First-principles data

We ran PET-OMat-S (machine-learned potential) on Sn3AuRh4 (P4/mmm) and found that its formation energy from the elements is -0.30 eV per atom. We ran mBEEF on strontium pyroborate (Immm) and found that its effective mass of electrons is 0.62 m_0. When ytterbium oxysulfide (P-3m1) (at 3 GPa) is calculated with r2SCAN+rVV10, the effective mass of electrons is 0.64 m_0. We ran LDA on Tl2SCl4Br2 (I4/mmm) and found that its atomic volume is 24.1 Å³ per atom. We ran PET-OMat-S (machine-learned potential) on Sc3Ru2Zn4 (C2/m) (remark: without LO-TO splitting) and found that its ω_max(Γ) is 263 cm-1. When monteponite (cadmium oxide) (+1.6% biaxial strain in the (001) plane, other dimensions held) is calculated with r²SCAN, the density of electronic states g(E) within roughly 0.2 eV on either side of the Fermi level is 0.071 states/eV per atom, the strain energy Es is 6.217 meV per atom and the mean in-plane stress (negative in compression) is 4.794 GPa. We ran HSEsol+SOC on MoWNbTe6 (P3m1) and found that its density of electronic states g(E) within roughly 0.2 eV on either side of the Fermi level is 0.271 states/eV per atom. When Li4SrGe3 (P4/mmm) is calculated with r²SCAN, the mass density is 3.295 g/cm^3, the mean distance to the closest neighbouring atom is 2.660 angstrom, the a-axis lattice constant is 4.399 angstrom, the lattice constant c is 8.680 angstrom and the average of the 5 shortest interatomic distances from the Li site is 2.759 angstrom. We ran LDA on a two-dimensional (2D) nanosheet of ordered WS1.5Te0.5 and found that its calculated minimum vertical band gap is 1.674 eV. When MnP-type PdGe (Pnma) is calculated with HSE06, the formation energy from the elements is -0.57 eV per atom. We ran MACE-MPA-0 (machine-learned potential) on Cr2LaSi2 (I4/mmm) and found that its atomic volume is 18.0 Å³ per atom. We ran PET-OMAD-S (machine-learned potential) on ZnRbSeH (R-3m) and found that its incompressibility is 32 GPa. When V3GeC (Cmcm) is calculated with PBEsol, the density of electronic states g(E) within roughly 0.2 eV on either side of the Fermi level is 0.642 states/eV per atom. When BiBaTe2F (C2/m) is calculated with PET-MAD-S 1.6+D3(BJ) (machine-learned potential) (remark: without LO-TO splitting), the ω_max(Γ) is 261 cm-1. When GaInSc2O6 (R3) (-0.75% uniaxial strain along [11-20]) is calculated with r²SCAN (remark: doubtful), the hole effective mass (harmonic mean over directions) is 1.996 m_0. When HgZn3Cu4Zr8 (Immm) (on the lattice of Zr8Au4Zn3Hg) is calculated with PBEsol, the density of electronic states g(E) within roughly 0.4 eV on either side of the Fermi level is 1.007 states/eV per atom.